Ni(Me-amd)2 adsorbed on Al/Ni-terminated NiAl(110), Me-amd: N,N'-dimethylacetamidinate by r2SCAN+rVV10//rev-vdW-DF2 (remark: the same calculation in rev-vdW-DF2 missed its lab check) -> chemisorption or physisorption energy (negative if bound) -3.45 eV, ΔE_form (ref. Ni(s), CH4(g), NH3(g), H2(g)) 8.24 eV
amorphous InGaZnO4 with 6.9 OH per nm², reaction HfCl4 → HfCl3* + Cl* at a full inhibitor layer of (dimethylamino)trimethylsilane (bound by SiMe3(NMe2) + H* → SiC3H9* + C2H7N; 3.4 per nm²), 1.16 nm² cell by rev-vdW-DF2//r2SCAN+rVV10 (remark: not checked against measurements; from a constrained structure, not a true saddle; one patch of a glass that a learned potential made; the slab has a lower form) -> transition-state energy relative to the separated reactants 1.27 eV, surface reaction barrier starting from the adsorbed state 1.60 eV, inhibitor-induced shift in transition-state energy (inhibited minus uninhibited surface, each at its best site) 2.78 eV
SiH3CH3* decomposition to CH3* and SiH3* over the Si-terminated (210) facet of TiSi (lattice parameters ordered b < c < a) by RPBE//rev-vdW-DF2 -> reaction barrier measured from the adsorbed reactant 1.35 eV, TS energy vs. gas-phase reactant 0.97 eV
RuAl [Pm-3m], substitutional nickel on the aluminum site by RPBE + defect scattering theory (remark: not checked against measurements) -> residual resistivity per atomic percent in the dilute limit 7.13 μΩ cm per at.%
amorphous 10:1:1 indium-gallium-zinc oxide, O atom (neighbours Zn at 1.92 Å (which has 4 O), In at 2.07 Å (6 O), In at 2.11 Å (6 O)), quenched sample no. 3, free of defects, convolved with a 1 eV broadening function, energies calibrated on the observed peak of ZnO by r2SCAN with half a core hole (remark: not checked against measurements; a learned potential made the glass) -> cross section at the 1st of 5 maxima in the O K-edge NEXAFS spectrum 0.90 Mb, cross section at the 2nd of 5 maxima in the O K-edge NEXAFS 0.62 Mb, O K-edge XANES peak cross-section (peak 3 of 5) 0.97 Mb, O K-edge absorption cross section at the 4th of 5 peaks 0.78 Mb, O K-edge absorption cross section at the 5th of 5 peaks 0.58 Mb
gaseous SiH3(dmae), name: (2-dimethylaminoethoxy)silane by r2SCAN-D4//ωB97X-D3(BJ) (remark: not checked against measurements) -> VIE 8.30 eV, AIE (cation rearranges) 7.44 eV
gaseous GeH2Br2⁻, doublet, anion of: dibromogermane by ωB97X-D3(BJ) -> distance from the germanium centre to a ligand hydrogen atom 1.552 Å, distance from the germanium centre to a ligand bromine atom 2.558 Å, Br–Ge–Br angle 158 deg, smallest bromine–germanium–hydrogen angle 96 deg, largest bromine–germanium–hydrogen bond angle 97 deg, H–Ge–H angle 107 deg
a-Si3N4 slab terminated by NH2 (4.3 nm⁻²) and NH (4.3 nm⁻²), reaction N-H* + HfCl4 → N-HfCl3* + HCl at a full inhibitor layer of benzoic acid (bound by PhCOOH + NH2* → C7H5O2* + NH3; 4.3 per nm²), surface cell area 1.16 nm², p = 10 Pa by transition-state theory on r2SCAN+rVV10 (remark: not checked against measurements; from a constrained structure, not a true saddle; its edge-sharing tetrahedra may be unusually reactive; one patch of a glass that a learned potential made; the slab has a lower form; with estimated vibrations) -> lg(A/s⁻¹) for the forward reaction of the adsorbed reactant, T = 250 °C 10.8, log10 of the first-order rate constant for reaction of the adsorbed species, in s⁻¹, at 250 °C -18.1
an O vacancy holding one H in amorphous In-Ga-Zn oxide (In:Ga:Zn = 1:3:6), charge +1, with H bonded to Ga at 1.64 Å, Zn at 2.11 Å, and 2.62 Å from the nearest O by r2SCAN meta-GGA (remark: a learned potential made the glass; this method's wavenumbers just missed their lab check) -> frequency of the highest harmonic H mode 1554 cm-1, H Bader charge -0.45 e
amorphous In2O3, O atom (bonded to 4 In; 3.37 Å from the defect) at an O vacancy (charge 0; the missing O was bonded to 4 In; nearest metals In at 1.6 Å, In at 1.8 Å, In at 2.4 Å, In at 2.5 Å and In at 3.7 Å) by r2SCAN meta-GGA (remark: not checked against measurements; a learned potential made the glass; with the core hole its sign may differ) -> initial-state O 1s core-level shift (CLS) from the mean O binding energy in the defect-free film -0.09 eV, ΔE_B(O 1s, initial state) with respect to the same site in the defect-free cell -0.11 eV
clean (111) surface of copper, reaction Hf(MeCp)2Me(OMe) → Hf(MeCp)2(OMe)* + Me* (Hf(MeCp)2Me(OMe) = methoxo(methyl)bis(methylcyclopentadienyl)hafnium) at a full inhibitor layer of butylphosphonic acid (bound by BuPO3H2 → PC4H10O3* + ½ H2; 5.4 per nm²), surface cell area 1.48 nm², p = 10 Pa by transition-state theory on r2SCAN+rVV10 (remark: not checked against measurements; a product has no bond to the surface, and might desorb; a surface atom is drawn up, over an unknown barrier; from a constrained structure, not a true saddle; the inhibitors move aside, over an unknown barrier; the product can fall back, so it assumes a further step that takes 1 s; the top may be a constrained point on the way into the layer; with estimated vibrations) -> log10(r_net / s⁻¹) per site at 150 °C, competing reactions neglected -43.7, log10(r_net / s⁻¹) per site at 250 °C, competing reactions neglected -38.3, log10(r_net / s⁻¹) per site at 350 °C, competing reactions neglected -34.6
Ga2O3 in the amorphous phase, Ga atom (with a share of the trapped electrons; neighbours O at 1.90 and 1.95 Å; H at 1.68 Å; nearest metal Ga at 2.47 Å; 1.2 Å from the defect) at an O vacancy holding one H (charge -1; as H on metal; the missing O was bonded to 4 Ga; nearest metals Ga at 1.2 Å, Ga at 1.5 Å, Ga at 3.2 Å, Ga at 3.4 Å and Ga at 3.4 Å) by r2SCAN meta-GGA (remark: a learned potential made the glass; metals trap two of the electrons, and in HSE06 such forms are almost never as stable as charge +1) -> sphere-projected s population difference for the same atom (defective minus defect-free) 0.17
WF6 adsorbed on hydroxylated α-Al2O3(0001), with 15.3 bridging OH per nm², coverage 0.73 per nm², intact by r2SCAN+rVV10 (remark: not checked against measurements; a bond of the surface opens) -> E_slab+ads − E_slab − E_ads,free -0.89 eV
PtSi [Pnma], randomly placed Si vacancies, 6.0 per 100 lattice sites, or 12% of the Si sites by DFT (PBEsol) (remark: the perfect host distorts too; part may come from the host's own distortion; a cell changed shape, which a film might not allow) -> RMS atomic displacement from lattice sites 0.13 Å, largest principal strain against the perfect crystal at equal volume (in any cell, uncertain by up to 2 points) 3.2 %
COOH* → COH* + O* on Ru(10-11) by r2SCAN+rVV10//rev-vdW-DF2 (remark: not checked against measurements) -> reaction energy at infinite separation of the adsorbed species -1.06 eV
Hf at the Σ3 (112)[1-10] symmetric tilt grain boundary in bcc Mo, one solute atom per 0.73 nm² by r2SCAN meta-GGA (remark: only its sign was checked against measurements) -> Rice-Wang change in work of separation per solute atom, solute at its most stable site on either fracture surface (negative if embrittling) -0.51 eV, change in work of separation per area, solute in the most favourable surface site on either side of the fracture -0.11 J/m^2
Si-terminated (112) slab of tetragonal MoSi2 with Pt substituted at one Si site 0.5 Å below the surface by rev-vdW-DF2 -> Δz of Pt from the topmost clean-surface atoms (positive outward) -0.07 Å, off-center displacement of Pt 0.41 Å, Pt–Si NN distance 2.36 Å, Pt–Mo NN distance 2.79 Å, net Bader charge of Pt -1.11 e, max. host atom displacement 0.51 Å
Hf [P63/mmc], oxygen interstitial defect, p(O2) = 1 bar, compound formation neglected by r2SCAN+rVV10 on rescaled r2SCAN geometries (remark: the same calculation in r2SCAN missed its lab check on heats of solution; beyond the dilute limit, so only a formal value) -> base-10 logarithm of the solid solubility of oxygen at 100 °C in atoms per matrix atom 78.2, base-10 logarithm of the solid solubility of oxygen at 400 °C in atoms per matrix atom 41.3, base-10 logarithm of the solid solubility of oxygen at 800 °C in atoms per matrix atom 24.3
amorphous In-Ga-Zn oxide (In:Ga:Zn = 1:1:4), H atom (neighbours Zn at 1.80 Å (which has 3 O), Zn at 1.83 Å (3 O), Zn at 1.99 Å (3 O); nearest O at 2.68 and 2.71 Å; H at 2.27 Å) at an O vacancy holding two H (charge +1; as two H on metals; the missing O was bonded to 1 In and 3 Zn; nearest metals Zn at 1.8 Å, Zn at 1.9 Å, Zn at 2.1 Å, In at 2.6 Å and Ga at 3.2 Å) by r2SCAN meta-GGA (remark: a learned potential made the glass; this form is never the stable one in HSE06) -> atomic s spin population ρ_s in the PAW sphere 0.070 electrons
a-In-Ga-O (cation ratio In:Ga = 1:1), In atom (with a share of the trapped electrons; neighbours O at 2.13, 2.14, 2.16, 2.31 and 2.61 Å; nearest metal In at 2.96 Å; 3.09 Å from the defect) at interstitial H (charge -1; as a hydroxyl; nearest metals In at 2.4 Å, In at 2.5 Å, Ga at 2.8 Å, In at 2.9 Å and In at 3.0 Å) by HSE06 ΔSCF on r2SCAN geometries (remark: not checked against measurements; a learned potential made the glass; it may ionize in a larger cell; metals trap two of the electrons, and in HSE06 such forms are almost never as stable as charge +1; includes a lasting rearrangement of the glass; without the cell's charged background, about 0.2 eV higher per unit of positive charge) -> In 3d chemical shift in binding energy, referenced to the average of all In sites in the defect-free film -0.72 eV
α-cristobalite SiO2(101) with 4.9 Si-CH3 per nm², reacted acetylacetone (enol) (turned into C6H11O2 (with CH3 from the slab, on Si)), coverage 0.61 per nm² by r2SCAN on r2SCAN+rVV10 geometries (remark: other products may be lower) -> vacuum level (VL) shift due to the adsorbate, referenced to the adsorbate-free surface -0.02 eV
Si3H8* → SiH3SiH2SiH2* + H* on Si-terminated C54-TiSi2(111) (8.8 preadsorbed Si/nm²), periodic surface cell of 1.36 square nanometres by optB88-vdW//rev-vdW-DF2 (remark: not checked against measurements) -> reaction energy at infinite separation of the adsorbed species -0.53 eV
zinc-blende SiGe [F-43m], P on Si's site next to a vacancy of Si, an ordered alloy, charge 0, spin 1/2, about C1 symmetry, nucleus: Ge with 1 P at 2.44 Å and 2 Si at 2.48 to 2.49 Å, 3.48 Å from the atom with the most spin by PBEsol on HSE06 geometries (remark: the ground state is unsure) -> N↑ − N↓ in the atom's Voronoi cell 0.027 electrons
Ni4Au2Si7 [C2/m], r2SCAN-relaxed structure, b < c < a by r2SCAN + Boltzmann transport with a constant relaxation time (remark: this method missed its lab check on Hall coefficients for a constant mean free path; so anisotropic that a polycrystal's value can lie far from the mean) -> direction-averaged ordinary low-field Hall coefficient R_H at 295 K (negative for electrons) 7.76 ×10⁻¹⁰ m³/C
ZrO2 glass, one Ar atom, lowest-energy solute site in one amorphous cell, centred 1.65 Å from the nearest atom of the solute-free host, minimum solute–host separation r(Ar–O) = 2.69 Å by rev-vdW-DF2 on r2SCAN+rVV10 geometries (remark: not checked against measurements; a learned potential made the glass; bonds of the glass change) -> insertion energy (from the gas phase, negative when bound) 1.93 eV
reaction of the HF2⁻ anion with GeH2(SiH3)–OH (model compound for SiGe) that cleaves the Ge–O linkage in water, associative pathway, 3 additional explicit waters, etchant concentration 1 mol/L by PBE0-D3(BJ)/SMD//B3LYP-D4 (remark: this method missed its lab check; the change with temperature is unreliable) -> base-10 logarithm of the per-bond Eyring rate in s⁻¹ at 80 °C and an etchant concentration of 1 mol L⁻¹ 4.0
amorphous 2:1:1 indium-gallium-zinc oxide, O atom (bonded to 1 In, 1 Ga and 2 Zn at 1.89 to 2.14 Å), quenched, defect-free, sample ID 6 by LAK on r2SCAN geometries (remark: such values missed their lab check; a learned potential made the glass) -> ¹⁷O C_Q 4.17 MHz
Al0.67Sc0.33N (wurtzite), Ga content 16.7% of cation sites, film orientation (0001), +2% biaxial strain, single quasi-random Al24Sc16Ga8N48 supercell, mono-domain by r2SCAN+rVV10 (remark: not checked against measurements) -> stiffness tensor element c11 289 GPa, stiffness tensor element c12 137 GPa, stiffness tensor element c13 126 GPa, stiffness tensor element c33 174 GPa, stiffness tensor element c44 110 GPa
reaction Ir(CH3C(O)CHC(CH2)O)(acac)2* → Ir(acac)2* + CH3C(O)CHC(CH2)O* on Al/Ir-terminated IrAl(110), acac: acetylacetonate by optB88-vdW//rev-vdW-DF2 (remark: this method puts whole depositions too far uphill) -> reaction energy at infinite separation of the adsorbed species -1.16 eV
gaseous ZrCpH2⁺, singlet, cation of: (cyclopentadienyl)dihydridozirconium by ωB97X-D3(BJ) -> Hirshfeld charge on Zr 0.94 e, net Hirshfeld charge on the C₅H₅ ligand 0.33 e, Hirshfeld atomic charge of each terminal H bound to the Zr centre -0.13 e
periclase (MgO), substitutional platinum on the magnesium site, charge state 0, 2 unpaired spins by r2SCAN meta-GGA -> off-center displacement of Pt 0.00 Å
clean Si(111)-2×2 with adatoms, band of the antisymmetric Si-H stretch of SiH3 bonded to Si (4 modes per cell) at the reacting site after the step Si2H6(g) → SiH3* + SiH3* (at an adatom and the nearest rest atom (bare Si and bare Si)), slab model with a cell area of 1.5 nm² by rev-vdW-DF2 (remark: the product may have lower forms) -> average length of the bonds undergoing the stretching vibration 1.497 Å